| compound | case | functional | remark | ε_vert(0→-1) − E_VBM(Si0.75Ge0.25) [eV] | Franck-Condon relaxation energy in charge state -1 after the vertical transition from 0 [eV] | ε_vert(-1→0) − E_VBM(Si0.75Ge0.25) [eV] | Franck-Condon relaxation energy in charge state 0 after the vertical transition from -1 [eV] | mass-weighted distortion ΔQ (0/-1) [amu^½ Å] |
|---|---|---|---|---|---|---|---|---|
| V_Si near the interface of HfO2-capped SiO2 on Si0.75Ge0.25(001) strained to Si | d = 4.5 Å from interface 4 on the Si0.75Ge0.25 side, lower Si0.75Ge0.25 (001) face contacting SiO2, 1×Ge + 3×Si coordination | HSE06 hybrid DFT | one site in one model; includes a wider rearrangement of the stack; not converged with the cell's size; this method missed its lab check | 0.53 | 0.19 | 0.16 | 0.18 | 2.7 |